First-principles data

compound; system; method; remark; ¹⁷O quadrupole coupling constant (C_Q) [MHz]; electric field gradient asymmetry parameter
InGaZnO4 quenched into the amorphous state at 270 K ps⁻¹; "O atom (bonded to 3 Ga; 2.90 Å from the defect) at an O vacancy (charge 0; the missing O was bonded to 1 Ga and 2 Zn; nearest metals Ga at 1.5 Å, Zn at 1.7 Å, Zn at 1.9 Å, Ga at 2.7 Å and Ga at 2.7 Å)"; DFT-r2SCAN; "such values missed their lab check; a learned potential made the glass; includes a lasting rearrangement of the glass"; 6.64; 0.46